DFT results

trigonal HfNbS<sub>3</sub>Te (P3m1, trigonal), +0.75% [1-100] uniaxial strain by r2SCAN+rVV10 -> strain energy E<sub>s</sub> 0.456 meV/atom, σ<sub>uniaxial</sub> (tensile > 0) 0.912 GPa
orthorhombic calcium titanium oxide CaTi<sub>2</sub>O<sub>4</sub> (Cmcm, orthorhombic), -0.5% (001) biaxial strain by PET-MAD-S 1.6 (machine-learned potential) -> strain energy E<sub>s</sub> 0.550 meV/atom, average of the two in-plane principal stresses (tension taken as positive) -1.628 GPa